Simulation summary

- InS in No. 58: phonons at Γ and the response to a field (r²SCAN) static permittivity, as AMSET was given it 13.6, polar phonon's effective energy 32 meV